Simulation summary

P on Si's site with added H near the interface of SiO2 on Si(001), 3.7 Å into the Si from interface 1 by HSE (remark: one site in one model; this method missed its lab check) → (+2/0) charge transition level above the Si VBM 0.21 eV
O vacancy near the interface of HfO₂/SiO₂ on Si(001), 0.2 Å into the Si from interface 4, the lower (001) face of Si against SiO2, at a site bonded to 2 Si by TASK (remark: one site in one model; one charge is only metastable; the same calculation in HSE06 missed its lab check) → (0/-1) charge transition level above the Si VBM 2.62 eV, (0/-2) charge transition level above the Si VBM 1.96 eV, (-1/-2) charge transition level above the Si VBM 1.30 eV